Task: estimate the DFT (r2SCAN) result for Mg at the Σ13 (320)[001] STGB in fcc Cu (most stable site, one solute atom per 0.69 nm²).
Answer: nearest Cu neighbor distance of the Mg solute 2.71 Å, q_Bader of the Mg solute 1.59 e and Voronoi volume VV of solute Mg 14.4 Å3

Q: What does DFT (r2SCAN) give for interfacial Mg in the coincidence cell of Cu(111) on Ta-terminated trigonal Ta₂N(0001) (most stable site, one solute atom per 0.72 nm², matched at 13:9 surface cells, rotated by 13.9°, Ta2N strained by -1.2% and -1.2%) (remark: an idealized interface, with no sites tried inside the Ta2N)?
A: The nearest Cu neighbor distance of the Mg solute is 2.58 Å, the q_Bader of the Mg solute is 1.59 e and the Voronoi volume VV of solute Mg is 12.6 Å3.